Crystal, Symmetry, Method, Result
K3PaF7, Cm, HSE06, max abs(m) in Pa atomic spheres 0.79 Bohr magnetons
KMn3FeO8, Cm, HSE06, max abs(m) in Fe atomic spheres 3.97 Bohr magnetons; max abs(m) in Mn atomic spheres 2.62 Bohr magnetons; max abs(m) in O atomic spheres 0.23 Bohr magnetons
Ac2CuIrO8, P-1, HSE06, max abs(m) in Ir atomic spheres 0.73 Bohr magnetons; max abs(m) in O atomic spheres 0.33 Bohr magnetons
RbNaCoO3, C2/c, HSE06, max abs(m) in Co atomic spheres 2.15 Bohr magnetons; max abs(m) in O atomic spheres 0.42 Bohr magnetons
NaOsF8, P4/nmm, HSE06, max abs(m) in Os atomic spheres 0.51 Bohr magnetons
MgFeSn2O6, P1, HSE06, max abs(m) in Fe atomic spheres 3.43 Bohr magnetons
K2LiVBr6, C2/m, HSE06, max abs(m) in V atomic spheres 1.83 Bohr magnetons
TlHgF6, P-1, HSE06, max abs(m) in Hg atomic spheres 0.36 Bohr magnetons; max abs(m) in F atomic spheres 0.16 Bohr magnetons